Task: estimate the DFT (PBEsol) result for the (100) facet of GdTe2 (gadolinium ditelluride) in No. 129 (thickness t = 4.4 Å).
Answer: maximum spin magnetic moment on a single atom 6.954 Bohr magnetons

Task: estimate the WC result for AlFeLa2O6 (100) in No. 87 (thickness t = 5.4 Å) (remark: not the ground state).
Answer: maximum spin magnetic moment on a single atom 3.914 Bohr magnetons

Q: What does r2SCAN meta-GGA give for NpLi4O5 in No. 87?
A: The maximum spin magnetic moment on a single atom is 1.241 Bohr magnetons.

Task: estimate the HSEsol result for zinc substituting for nickel in NiBiF6 in No. 148 (substituted fraction x = 1/4) (remark: doubtful: the cells may differ in a second way, such as a distortion that only some of them made, so their differences needn't come from the stated change).
Answer: maximum spin magnetic moment on a single atom 0.898 Bohr magnetons

Q: What does r2SCAN meta-GGA give for RuPbTeO6 (11-20) in No. 149 (thickness t = 5.3 Å)?
A: The maximum spin magnetic moment on a single atom is 0.000 Bohr magnetons.

Q: What does HSE06 hybrid DFT give for CrTlBF6 in No. 1?
A: The maximum spin magnetic moment on a single atom is 3.697 Bohr magnetons and the median of the optical transition energies is 12.25 eV.

Q: What does HSE06 hybrid DFT give for MnHf3N (110) in No. 63 (thickness t = 6.2 Å)?
A: The maximum spin magnetic moment on a single atom is 4.429 Bohr magnetons.

Q: What does r²SCAN+D3(BJ) give for Cd15Mg6SbTe20 in No. 8 (remark: doubtful: the moment doesn't fit the electron count, so bands are partly filled on this k-mesh)?
A: The maximum spin magnetic moment on a single atom is 0.123 Bohr magnetons.

Q: What does HSEsol give for VMg5O6 (010) in No. 12 (thickness t = 9.0 Å)?
A: The maximum spin magnetic moment on a single atom is 2.234 Bohr magnetons.

Task: estimate the DFT (PBEsol) result for Cs2MnF2Cl4 in I4/mmm.
Answer: maximum spin magnetic moment on a single atom 2.521 Bohr magnetons

Task: estimate the WC result for Fe4Cs4TeI15 in No. 1 (remark: not the ground state).
Answer: maximum spin magnetic moment on a single atom 3.668 Bohr magnetons

Q: What does HSEsol give for VNb2O6 in No. 136 (remark: not the ground state)?
A: The maximum spin magnetic moment on a single atom is 2.150 Bohr magnetons.

Q: What does vdW-DF2 give for Ni2CaO5 (100) in No. 59 (thickness t = 5.4 Å)?
A: The maximum spin magnetic moment on a single atom is 0.686 Bohr magnetons.

Q: What does RS-DDH give for a neutral francium interstitial in FrAt (francium astatide) in No. 221 (32 atoms per supercell)?
A: The maximum spin magnetic moment on a single atom is 0.008 Bohr magnetons.

Task: estimate the HSE06 hybrid DFT result for VK2Cl3F (010) in No. 71 (thickness t = 12.2 Å) (remark: not the ground state).
Answer: maximum spin magnetic moment on a single atom 2.425 Bohr magnetons

Task: estimate the HSE06 hybrid DFT result for FeNbS5 in No. 11 (remark: doubtful: the cell's symmetry or starting geometry may have kept it from a lower structure).
Answer: maximum spin magnetic moment on a single atom 1.456 Bohr magnetons

Q: What does r2SCAN meta-GGA give for MnNaRb2H6 in No. 164 (remark: doubtful: differences from other cells or methods may come from unequal k-meshes, smearings or other settings)?
A: The maximum spin magnetic moment on a single atom is 1.708 Bohr magnetons.

Q: What does r²SCAN+D3(BJ) give for iron substituting for indium (3-fold site) in In3Se4 in No. 166 (substituted fraction x = 1/12)?
A: The maximum spin magnetic moment on a single atom is 3.533 Bohr magnetons.

Task: estimate the PBEsol+SOC result for VInCsCl6 in No. 149 (remark: not the ground state).
Answer: maximum spin magnetic moment on a single atom 2.520 Bohr magnetons and maximum absolute local orbital moment 0.038 Bohr magnetons

Task: estimate the DFT (PBEsol) result for a (010) film of Ag2Cu2TeO6 (about 9 Å thick (on the ordered crystal's own axes), with Zn for the outermost Cu) (remark: doubtful).
Answer: maximum spin magnetic moment on a single atom 0.559 Bohr magnetons

Q: What does r²SCAN+rVV10 give for RhFeSrAs2 (100) in No. 119 (thickness t = 4.0 Å)?
A: The maximum spin magnetic moment on a single atom is 2.757 Bohr magnetons.

Q: What does DFT (PBEsol) give for tungsten substituting for silicon in cubic calcium metasilicate perovskite in No. 221 (substituted fraction x = 1/8) (remark: doubtful: differences from other cells or methods may come from unequal k-meshes, smearings or other settings)?
A: The maximum spin magnetic moment on a single atom is 0.909 Bohr magnetons.

Q: What does HSE06 hybrid DFT give for niobium substituting for tin in Sn2CdMg3O8 in No. 12 (substituted fraction x = 1/4) (remark: doubtful: differences from other cells or methods may come from unequal k-meshes, smearings or other settings)?
A: The maximum spin magnetic moment on a single atom is 0.551 Bohr magnetons.

Q: What does r2SCAN meta-GGA give for tungsten substituting for gallium in B1 gallium nitride (substituted fraction x = 1/16) (remark: doubtful: differences from other cells or methods may come from unequal k-meshes, smearings or other settings)?
A: The maximum spin magnetic moment on a single atom is 1.607 Bohr magnetons.

Task: estimate the r²SCAN+D3(BJ) result for MoTi3S4Se2Te2 in No. 8.
Answer: maximum spin magnetic moment on a single atom 0.979 Bohr magnetons and ΔE_mix vs. Pm Mo2S2SeTe and Pm Ti2S2SeTe 33.23 meV per atom

Q: What does MS-PBEl give for EuRbAsS3 in No. 14?
A: The maximum spin magnetic moment on a single atom is 6.607 Bohr magnetons.

Q: What does HISS give for a (110) thin film of Pd8Te (about 12 Å thick, with nickel in place of the outermost palladium)?
A: The maximum spin magnetic moment on a single atom is 0.983 Bohr magnetons.

Task: estimate the r²SCAN+SOC result for CoCsF3 (11-20) in No. 194 (thickness t = 6.2 Å).
Answer: maximum spin magnetic moment on a single atom 2.730 Bohr magnetons and maximum absolute local orbital moment 0.088 Bohr magnetons

Task: estimate the DSH result for sulfur substituting for antimony (7-fold site) in Ba5Sb4 in No. 14 (substituted fraction x = 1/16) (remark: doubtful: differences from other cells or methods may come from unequal k-meshes, smearings or other settings).
Answer: maximum spin magnetic moment on a single atom 0.175 Bohr magnetons

Task: estimate the HSE06 hybrid DFT result for OsCdF6 in No. 148 (remark: doubtful: differences from other cells or methods may come from unequal k-meshes, smearings or other settings).
Answer: maximum spin magnetic moment on a single atom 1.700 Bohr magnetons

Task: estimate the GAM result for MnAuO3 in P-1 (remark: not the ground state).
Answer: maximum spin magnetic moment on a single atom 3.772 Bohr magnetons

Q: What does r2SCAN meta-GGA give for the (11-20) surface of BaMoF6 in R-3m (11.2 Å film)?
A: The maximum spin magnetic moment on a single atom is 1.260 Bohr magnetons.